DFT results

With DFT (PBEsol), we obtain for Al substituting for Sn (5-fold site) in Ba2Pd4AuSn3 (space group C222) (1 in 9) a unit-cell edge length a of 6.651 Å, a lattice parameter b of 6.581 Å, a length of lattice vector c of 10.53 Å, a ⟨d⟩ from the doped site to its 5 NNs of 2.484 Å and a ΔV/V (per-atom volumes) of -1.069 %.

Calculations on vanadium on the U site in USiS (space group P4/nmm) (1 in 8) with DFT (PBEsol) yield a unit-cell edge length a of 3.659 Å, a length of lattice vector c of 7.895 Å, a ⟨d⟩ from the doped site to its 9 NNs of 2.676 Å and a ΔV/V (per-atom volumes) of -2.028 %.

Calculations on the point defect Pd_Mg in geikielite (magnesium titanium trioxide) (space group R-3) (1 in 8) with r2SCAN meta-GGA yield a unit-cell edge length a of 5.071 Å, a length of lattice vector c of 13.97 Å, a ⟨d⟩ from the doped site to its 6 NNs of 2.187 Å and a ΔV/V (per-atom volumes) of 1.340 %.

Calculations on the point defect Cl_F (4-fold site) in NaF3 (space group R-3m) (1 in 24) with r2SCAN meta-GGA yield a unit-cell edge length a of 3.659 Å, a length of lattice vector c of 16.08 Å, an average nearest-neighbor distance at the doped site of 1.662 Å and a ΔV/V (per-atom volumes) of 4.350 %.

With r2SCAN meta-GGA, we obtain for La5Ir2Sn (space group Fmmm) a unit-cell edge length a of 11.49 Å, a lattice parameter b of 11.50 Å and a length of lattice vector c of 14.17 Å.

Calculations on RbICl (space group P-1) with HSE06 hybrid DFT yield a unit-cell edge length a of 4.700 Å, a lattice parameter b of 4.702 Å and a length of lattice vector c of 11.91 Å.

With r2SCAN meta-GGA, we obtain for the point defect Ga_Ge in Ca2PtGe3 (space group P6/mmm) (1 in 12) a unit-cell edge length a of 8.467 Å, a length of lattice vector c of 4.232 Å, a ⟨d⟩ from the doped site to its 3 NNs of 2.433 Å and a ΔV/V (per-atom volumes) of 0.407 %.

Calculations on Zr4CoGa (space group P4/mcc) with r2SCAN meta-GGA yield a unit-cell edge length a of 6.544 Å, a length of lattice vector c of 5.455 Å, a D_calc of 7.016 g/cm^3, an average nearest-neighbor distance of 2.709 Å and a separation of the closest pair of atoms of 2.705 Å.